Calculated properties

Q: What does DFT (PBEsol) give for ZrTaNb<sub>2</sub>N<sub>4</sub> (R-3m, no. 166) (at a pressure of 8 GPa)?
A: The change in volume is -2.360 %.

Experimentally, W (Im-3m) has a bulk modulus of 299 GPa (single crystal, from elastic constants).
Q: What does GFN1-xTB (tight binding) give for W (Im-3m, no. 229)?
A: The bulk modulus is 283 GPa.

Task: estimate the DFT (PBEsol) result for VNbSe<sub>4</sub> (Cmmm, no. 65).
Answer: longest distance from V to its first shell of neighbours 2.482 Å

Q: What does PBE+D3(BJ) give for NbReSSe<sub>3</sub> (P3m1, no. 156)?
A: The density is 7.719 g/cm³, the mean distance to the nearest neighbour is 2.510 Å, the lattice constant a is 3.351 Å, the lattice constant c is 12.13 Å and the mean distance from the Nb site to its 6 nearest neighbours is 2.579 Å.

Q: What does DFT (PBEsol) give for Ga3AlP4 (P-4m2)?
A: The volume is 20.2 Å³ per atom.

Task: estimate the DFT (PBE) result for ordered Ta<sub>0.5</sub>Nb<sub>0.5</sub>P (Cm, no. 8).
Answer: volume 15.9 Å³ per atom

Q: What does CHGNet 0.3.0 (machine-learned potential) give for FeCoB<sub>2</sub> (Pmn2<sub>1</sub>, no. 31) (uniaxially strained by +3% along [010])?
A: The volume is 7.9 Å³ per atom.

Q: What does HSE06@PBE give for MgHgSe2 (R3m) (-0.8% biaxial strain in the (0001) plane)?
A: The calculated smallest direct gap is 0.983 eV.

Q: What does DFT (PBE) give for SnSi<sub>2</sub> (I-4m2, no. 119)?
A: The elastic Debye temperature is 379.4 K.

Q: What does HSE06@PBE give for ordered AlAs<sub>0.5</sub>Sb<sub>0.5</sub> (P-4m2, no. 115)?
A: The calculated band gap is 1.31 eV.

Task: estimate the DFT (PBEsol) result for AlGa2P3 (I-4m2) (+3% biaxial strain in the (001) plane, other dimensions held).
Answer: mean distance to the nearest neighbour 2.406 Å, shortest distance from Al to its first shell of neighbours 2.407 Å and longest distance from Al to its first shell of neighbours 2.407 Å

Q: What does PET-OMAD-S (machine-learned potential) give for MgZnW<sub>2</sub>O<sub>8</sub> (P2, no. 3) (remark: without LO-TO splitting)?
A: The highest zone-center phonon frequency is 887 cm⁻¹.

Q: What does r2SCAN meta-GGA give for HfTiCr<sub>2</sub>N<sub>4</sub> (P2/m, no. 10) (remark: doubtful: it includes the strain energy of another functional's geometry)?
A: The formation energy is -1.38 eV per atom.

Measurements on GaSb (F-43m) find a density of 5.61 g/cm³ (300 K).
Q: What does DFT (PBEsol) give for GaSb (P4/mmm, no. 123) (remark: doubtful: the k-mesh, or the interpolation on it, may be too coarse)?
A: The density is 6.894 g/cm³, the mean distance to the nearest neighbour is 3.174 Å, the lattice constant a is 3.239 Å, the lattice constant c is 4.395 Å and the mean distance from the Ga site to its 14 nearest neighbours is 3.367 Å.

Q: What does DFT (PBEsol) give for Cs<sub>2</sub>SnI<sub>6</sub> double perovskite (biaxially strained by -3% in the (001) plane) (remark: without LO-TO splitting)?
A: The highest zone-center phonon frequency is 163 cm⁻¹.

Task: estimate the PBE+D3(BJ) result for Al<sub>3</sub>B<sub>5</sub>N<sub>8</sub> (P3m1, no. 156).
Answer: lattice constant a 2.619 Å, lattice constant c 26.22 Å, density 2.634 g/cm³ and mean distance to the nearest neighbour 1.634 Å